Calculated properties

crystal	system	functional	remark	site-projected s spin magnetisation (PAW sphere) [electrons]	p-orbital spin population in the atom's PAW sphere [electrons]	net spin of d character in the atom's projector augmented-wave sphere [electrons]
amorphous InGaZnO4	Zn atom (neighbours O at 1.89, 1.91 and 2.05 Å; H at 1.82 Å; nearest metal Zn at 3.17 Å; 1.82 Å from the defect) at an O vacancy with one H 2.7 Å away (charge 0; as H on metal; the missing O was bonded to 1 In, 1 Ga and 1 Zn; the metals nearest to the vacant site are In at 2.0 Å, Zn at 2.1 Å, Zn at 2.3 Å, Zn at 3.1 Å and In at 3.2 Å)	LAK on r2SCAN geometries	a learned potential made the glass; the structure isn't a minimum in HSE06; it may ionize in a larger cell; this form is never the stable one in HSE06	0.002	0.009	0.004